Computed values

When trimethylindium adsorbed on a full inhibitor layer of aniline (bound by aniline + OH* → C6H6N* + H2O; 4.2 per nm²) on a-HfO2 with a surface OH coverage of 6.7 per nm² (1.19 nm² cell) is calculated with transition-state theory on optB88-vdW//r2SCAN+rVV10 (remark: not checked against measurements; one patch of a glass that a learned potential made; with estimated vibrations), the activation energy for molecular desorption from the Arrhenius equation at 250 °C is 0.63 eV, the log10 of the first-order rate constant for molecular desorption in s⁻¹ at 150 °C is 8.8, the log10 of the first-order rate constant for molecular desorption in s⁻¹ at 250 °C is 10.3 and the log10 of the first-order rate constant for molecular desorption in s⁻¹ at 350 °C is 11.2.
We ran transition-state theory on optB88-vdW//r2SCAN+rVV10 on (cyclopentadienyl)tris(dimethylamido)hafnium adsorbed on α-cristobalite SiO2(101) with 4.9 NH2 per nm² (1.63 nm² cell) (remark: not checked against measurements; the slab has a lower form; the surface is metastable, as it has a lower form) and found that its activation energy for molecular desorption from the Arrhenius equation at 250 °C is 0.96 eV, its log10 of the first-order rate constant for molecular desorption in s⁻¹ at 150 °C is 7.3, its log10 of the first-order rate constant for molecular desorption in s⁻¹ at 250 °C is 9.5, its log10 of the first-order rate constant for molecular desorption in s⁻¹ at 350 °C is 11.0 and its log10 of the first-order rate constant for molecular desorption in s⁻¹ at 450 °C is 12.0.